We ran r²SCAN+rVV10 on P(OEt)3 adsorbed on α-cristobalite SiO2(101) with 4.9 single silanols per nm² (coverage 0.61 × 10¹⁴ cm⁻², molecular state) and found that its min. d(H···O), H-bond with surface O-H as the donor is 1.71 Å, its largest C-O bond length change upon adsorption is 0.020 Å and its largest P-O bond length change upon adsorption is 0.011 Å.